ordered InSe<sub>0.75</sub>S<sub>0.25</sub>, two-dimensional (2D) nanosheet
functional: PBEsol
remark: doubtful
electron affinity: 4.43 eV

H<sub>2</sub>CdO<sub>2</sub>, two-dimensional (2D) nanosheet, under an in-plane biaxial strain of +1%
functional: r2SCAN
electron affinity: 1.83 eV

GeP, sheet, -1% biaxial strain in its plane
functional: PBE0@PBE
electron affinity: 3.26 eV

MoSSe, two-dimensional (2D) nanosheet
functional: LDA
remark: doubtful
electron affinity: 4.49 eV

Ga4Te2SeS, sheet, -2.4% biaxial strain in its plane
functional: LDA
remark: doubtful
electron affinity: 3.95 eV

MoW3O8, sheet
functional: LAK
electron affinity: 5.45 eV

WS2, sheet, +1.5% biaxial strain in its plane
functional: PBE
electron affinity: 4.16 eV

GaCl<sub>3</sub>, two-dimensional (2D) nanosheet, in the ScCl<sub>3</sub> lattice
functional: HSE06
electron affinity: 4.03 eV

GeSe2, sheet, on the lattice of TiSe2
functional: r2SCAN
electron affinity: 5.63 eV

ordered PbS<sub>0.5</sub>Se<sub>0.5</sub>, two-dimensional (2D) nanosheet
functional: PBEsol
remark: doubtful
electron affinity: 3.06 eV

Sn4N4Cl3Br, sheet, on the lattice of Ti4N4Cl3Br
functional: PBE
remark: doubtful
electron affinity: 4.25 eV

ordered Sn<sub>3</sub>Mg<sub>0.5</sub>Zn<sub>0.5</sub>O<sub>4</sub>, two-dimensional (2D) nanosheet
functional: PBEsol
remark: doubtful
electron affinity: 2.26 eV

BiSbSeTe<sub>2</sub>, two-dimensional (2D) nanosheet
functional: WC
remark: doubtful
electron affinity: 4.20 eV

HfSeTe, two-dimensional (2D) nanosheet
functional: r²SCAN+D3(BJ)-ATM
electron affinity: 4.72 eV

In<sub>2</sub>SbAsSe<sub>3</sub>Te<sub>3</sub>, two-dimensional (2D) nanosheet
functional: PBEsol
electron affinity: 4.99 eV

Mo2SSe3, sheet
functional: PBE
remark: doubtful
electron affinity: 3.88 eV

WTe<sub>2</sub>, two-dimensional (2D) nanosheet, under an in-plane biaxial strain of +2%
functional: WC
electron affinity: 3.95 eV

GaSbSe<sub>3</sub>, two-dimensional (2D) nanosheet
functional: HSE06
remark: doubtful
electron affinity: 4.27 eV

BiScSeTe2, sheet, +1.2% uniaxial strain along a shortest lattice vector
functional: PBE
electron affinity: 4.66 eV

SnPtS<sub>4</sub>, two-dimensional (2D) nanosheet, under an in-plane biaxial strain of +1%
functional: TPSS
electron affinity: 4.86 eV

Bi<sub>4</sub>Sb<sub>2</sub>Te<sub>9</sub>, two-dimensional (2D) nanosheet, under an in-plane biaxial strain of +1%
functional: PBE+D3
remark: doubtful
electron affinity: 4.48 eV

AsI3, sheet
functional: HSE06
electron affinity: 3.95 eV

VSSe, two-dimensional (2D) nanosheet, under an in-plane biaxial strain of -0.5%
functional: PBE
remark: doubtful
electron affinity: 5.77 eV

CrMoO<sub>6</sub>, two-dimensional (2D) nanosheet, under an in-plane biaxial strain of -0.5%
functional: rSCAN
remark: doubtful
electron affinity: 7.67 eV

HfSSe, two-dimensional (2D) nanosheet, uniaxial ε = +3.2% along the shortest lattice translation
functional: PBEsol
remark: doubtful
electron affinity: 4.98 eV

ordered W<sub>0.5</sub>Mo<sub>0.5</sub>S<sub>2</sub>, two-dimensional (2D) nanosheet, uniaxial strain of +2% parallel to the shortest primitive vector, no Poisson relaxation
functional: revPBE
electron affinity: 4.08 eV

GeBi<sub>2</sub>Se<sub>2</sub>Te<sub>2</sub>, two-dimensional (2D) nanosheet
functional: PBE
remark: doubtful
electron affinity: 5.55 eV

ordered W<sub>0.5</sub>Mo<sub>0.5</sub>O<sub>3</sub>, two-dimensional (2D) nanosheet
functional: HSEsol
remark: doubtful
electron affinity: 6.93 eV

Bi<sub>2</sub>Te<sub>3</sub>, two-dimensional (2D) nanosheet, under an in-plane biaxial strain of -1%
functional: PBE+D3(BJ)
electron affinity: 4.19 eV

Hf<sub>4</sub>SnSe<sub>10</sub>, two-dimensional (2D) nanosheet
functional: PBEsol
electron affinity: 5.37 eV

Sn5S9Se, sheet, +3% biaxial strain in its plane
functional: PBEsol
remark: doubtful
electron affinity: 5.39 eV

CrCl3, sheet, -1.5% biaxial strain in its plane
functional: PBEsol
electron affinity: 4.65 eV